DFT results

* Ga-Zn-O in the amorphous phase (Ga:Zn at. ratio 2:1), Ga atom (bonded to 4 O; 3.47 Å from the defect) at an O vacancy holding one H (charge +1; as H on metal; the missing O was bonded to 3 Ga; nearest metals Ga at 1.6 Å, Ga at 2.2 Å, Ga at 2.7 Å, Zn at 3.2 Å and Ga at 3.5 Å): HSE06 on r2SCAN geometries (remark: such values missed their lab check; a learned potential made the glass) ⁷¹Ga QCC (C_Q) 30.7 MHz
* non-crystalline Ga₂O₃, Ga atom (bonded to 4 O; 3.25 Å from the defect) at an O vacancy holding two H (charge +2; as one H on metal and a hydroxyl; the missing O was bonded to 3 Ga; nearest metals Ga at 1.8 Å, Ga at 1.8 Å, Ga at 2.3 Å, Ga at 2.9 Å and Ga at 3.3 Å): r2SCAN (remark: such values missed their lab check; a learned potential made the glass) ⁷¹Ga QCC (C_Q) -13.4 MHz, quadrupole asymmetry parameter η 0.62
* Ga-Zn-O in the amorphous phase (Ga:Zn at. ratio 1:2), Ga atom (bonded to 4 O; 2.46 Å from the defect) at interstitial H (charge -1; as H on metal; nearest metals Zn at 1.6 Å, Zn at 2.0 Å, Zn at 2.4 Å, Ga at 2.5 Å and Ga at 2.9 Å): LAK on r2SCAN geometries (remark: such values missed their lab check; a learned potential made the glass; usually not the lowest form at this charge; includes a lasting rearrangement of the glass) ⁷¹Ga QCC (C_Q) 22.7 MHz
* In-Ga-O in the amorphous phase (In:Ga at. ratio 1:5), Ga atom (with a share of the trapped electrons; neighbours O at 1.89, 1.89 and 1.92 Å; nearest metal Ga at 2.45 Å; 2.78 Å from the defect) at interstitial H (charge -1; as a hydroxyl; nearest metals Ga at 2.3 Å, Ga at 2.8 Å, Ga at 2.8 Å, Ga at 2.8 Å and Ga at 3.2 Å): r2SCAN (remark: such values missed their lab check; a learned potential made the glass; the structure isn't a minimum in HSE06; metals trap two of the electrons, and in HSE06 such forms are almost never as stable as charge +1) ⁷¹Ga QCC (C_Q) -24.4 MHz, quadrupole asymmetry parameter η 0.27
* amorphous mixed oxide of indium, gallium and zinc in the atomic proportions 1:4:1, Ga atom (bonded to 4 O at 1.80 to 1.87 Å) (the lower in coupling of 2 such), defect-free, quenched sample 6: r2SCAN with semicore states (remark: such values missed their lab check; a learned potential made the glass; the sign means little, as η is near 1) ⁷¹Ga QCC (C_Q) 17.3 MHz
* In-Ga-O in the amorphous phase (In:Ga at. ratio 1:2), Ga atom (bonded to 5 O at 1.83 to 2.32 Å), defect-free, quenched sample 6: r2SCAN with semicore states (remark: such values missed their lab check; a learned potential made the glass) ⁷¹Ga QCC (C_Q) 28.4 MHz
* amorphous mixed oxide of indium, gallium and zinc in the atomic proportions 2:1:3, Ga atom (bonded to 4 O; 2.96 Å from the defect) at an O vacancy holding one H (charge -1; as H on metal; the missing O was bonded to 1 In and 3 Zn; nearest metals In at 1.6 Å, Zn at 2.0 Å, Zn at 2.0 Å, Zn at 2.2 Å and Zn at 3.1 Å): LAK on r2SCAN geometries (remark: such values missed their lab check; a learned potential made the glass; it may ionize in a larger cell; metals trap two of the electrons, and in HSE06 such forms are almost never as stable as charge +1) ⁷¹Ga QCC (C_Q) -15.6 MHz
* amorphous mixed oxide of indium, gallium and zinc in the atomic proportions 3:1:1, Ga atom (bonded to 4 O; to 5 O without the defect; 3.98 Å from the defect) at interstitial H (charge -1; as H on metal; nearest metals Ga at 1.8 Å, In at 1.9 Å, Zn at 3.0 Å, In at 3.4 Å and In at 3.4 Å): LAK on r2SCAN geometries (remark: such values missed their lab check; a learned potential made the glass; usually not the lowest form at this charge) ⁷¹Ga QCC (C_Q) -13.7 MHz
* In-Ga-O in the amorphous phase (In:Ga at. ratio 1:1), Ga atom (bonded to 4 O; 3.72 Å from the defect) at an O vacancy (charge 0; the missing O was bonded to 3 Ga; nearest metals Ga at 1.5 Å, Ga at 1.6 Å, Ga at 2.4 Å, In at 3.4 Å and Ga at 3.4 Å): r2SCAN (remark: such values missed their lab check; a learned potential made the glass) ⁷¹Ga QCC (C_Q) 16.8 MHz, quadrupole asymmetry parameter η 0.28
* amorphous In-Ga oxide (In:Ga = 3:1), Ga atom (bonded to 5 O at 1.87 to 2.04 Å), defect-free, quenched sample 7: LAK on r2SCAN geometries (remark: such values missed their lab check; a learned potential made the glass) ⁷¹Ga QCC (C_Q) 21.5 MHz
* amorphous mixed oxide of indium, gallium and zinc in the atomic proportions 3:2:1, Ga atom (bonded to 4 O; 3.00 Å from the defect) at interstitial H (charge -1; as H on metal; nearest metals Zn at 1.8 Å, In at 1.9 Å, Ga at 2.6 Å, Ga at 3.0 Å and In at 3.0 Å): LAK on r2SCAN geometries (remark: such values missed their lab check; a learned potential made the glass; usually not the lowest form at this charge) ⁷¹Ga QCC (C_Q) -8.6 MHz
* Ga-Zn-O in the amorphous phase (Ga:Zn at. ratio 1:1), Ga atom (with a share of the trapped electrons; neighbours O at 1.94, 1.95 and 1.95 Å; nearest metal Zn at 2.35 Å; 2.52 Å from the defect) at interstitial H (charge -1; as a hydroxyl; nearest metals Ga at 2.5 Å, Zn at 2.6 Å, Zn at 2.7 Å, Ga at 2.7 Å and Ga at 3.6 Å): r2SCAN (remark: such values missed their lab check; a learned potential made the glass; metals trap two of the electrons; includes a lasting rearrangement of the glass) ⁷¹Ga QCC (C_Q) -35.0 MHz, quadrupole asymmetry parameter η 0.27
* Ga-Zn-O in the amorphous phase (Ga:Zn at. ratio 1:5), Ga atom (with a share of the trapped electrons; neighbours O at 1.83, 1.85 and 1.99 Å; nearest metal Ga at 2.42 Å; 1.27 Å from the defect) at an O vacancy (charge 0; the missing O was bonded to 2 Ga and 1 Zn; nearest metals Ga at 1.3 Å, Ga at 1.5 Å, Zn at 2.6 Å, Zn at 3.1 Å and Zn at 3.1 Å): HSE06 on r2SCAN geometries (remark: such values missed their lab check; a learned potential made the glass) ⁷¹Ga QCC (C_Q) 31.2 MHz, quadrupole asymmetry parameter η 0.62
* amorphous mixed oxide of indium, gallium and zinc in the atomic proportions 2:3:1, Ga atom (bonded to 4 O at 1.84 to 1.92 Å), defect-free, quenched sample 5: r2SCAN with semicore states (remark: such values missed their lab check; a learned potential made the glass) ⁷¹Ga QCC (C_Q) -12.6 MHz
* amorphous mixed oxide of indium, gallium and zinc in the atomic proportions 1:2:1, Ga atom (bonded to 4 O at 1.81 to 1.85 Å), defect-free, quenched sample 7: LAK on r2SCAN geometries (remark: such values missed their lab check; a learned potential made the glass) ⁷¹Ga QCC (C_Q) -18.2 MHz
* amorphous In-Ga-Zn oxide (In:Ga:Zn = 1:1:2), Ga atom (bonded to 4 O; 2.88 Å from the defect) at an O vacancy (charge +2; the missing O was bonded to 1 Ga and 3 Zn; nearest metals Zn at 2.1 Å, Zn at 2.3 Å, Ga at 2.9 Å, Zn at 2.9 Å and Zn at 3.4 Å): LAK on r2SCAN geometries (remark: such values missed their lab check; a learned potential made the glass) ⁷¹Ga QCC (C_Q) 30.5 MHz
* Ga-Zn-O in the amorphous phase (Ga:Zn at. ratio 5:1), Ga atom (bonded to 4 O; 3.02 Å from the defect) at interstitial H (charge +1; as a hydroxyl; nearest metals Ga at 2.4 Å, Ga at 2.4 Å, Ga at 2.8 Å, Ga at 3.0 Å and Ga at 3.1 Å): LAK on r2SCAN geometries (remark: such values missed their lab check; a learned potential made the glass; the sign means little, as η is near 1) ⁷¹Ga QCC (C_Q) 18.1 MHz
* non-crystalline InGaZnO₄, Ga atom (bonded to 6 O; 3.90 Å from the defect) at an O vacancy with one H 2.6 Å away (charge -1; as H on metal; the missing O was bonded to 1 In, 1 Ga and 1 Zn; the metals nearest to the vacant site are In at 1.5 Å, Ga at 1.6 Å, Ga at 2.6 Å, Ga at 3.5 Å and Ga at 3.6 Å): r2SCAN (remark: such values missed their lab check; a learned potential made the glass; the structure isn't a minimum in HSE06; metals trap two of the electrons, and in HSE06 such forms are almost never as stable as charge +1) ⁷¹Ga QCC (C_Q) 11.7 MHz, quadrupole asymmetry parameter η 0.58
* amorphous mixed oxide of indium, gallium and zinc in the atomic proportions 4:1:1, Ga atom (bonded to 4 O; 3.31 Å from the defect) at interstitial H (charge +1; as a hydroxyl; nearest metals In at 2.7 Å, Zn at 2.7 Å, Zn at 2.8 Å, In at 2.8 Å and In at 2.9 Å): HSE06 on r2SCAN geometries (remark: such values missed their lab check; a learned potential made the glass) ⁷¹Ga QCC (C_Q) 11.3 MHz
* In-Ga-O in the amorphous phase (In:Ga at. ratio 2:1), Ga atom (bonded to 5 O; 2.95 Å from the defect) at interstitial H (charge -1; as H on metal; nearest metals In at 2.0 Å, In at 2.0 Å, Ga at 3.0 Å, Ga at 3.2 Å and In at 3.5 Å): r2SCAN (remark: such values missed their lab check; a learned potential made the glass; usually not the lowest form at this charge; includes a lasting rearrangement of the glass) ⁷¹Ga QCC (C_Q) -28.2 MHz, quadrupole asymmetry parameter η 0.18
* amorphous mixed oxide of indium, gallium and zinc in the atomic proportions 1:3:2, Ga atom (bonded to 4 O at 1.86 to 1.94 Å), defect-free, quenched sample 6: LAK on r2SCAN geometries (remark: such values missed their lab check; a learned potential made the glass) ⁷¹Ga QCC (C_Q) 25.8 MHz
* amorphous mixed oxide of indium, gallium and zinc in the atomic proportions 1:3:6, Ga atom (bonded to 5 O; 3.46 Å from the defect) at an O vacancy holding one H (charge +1; as H on metal; the missing O was bonded to 4 Zn; nearest metals Zn at 1.8 Å, Zn at 2.1 Å, Zn at 2.7 Å, Zn at 2.8 Å and Ga at 3.5 Å): r2SCAN (remark: such values missed their lab check; a learned potential made the glass) ⁷¹Ga QCC (C_Q) 8.3 MHz, quadrupole asymmetry parameter η 0.78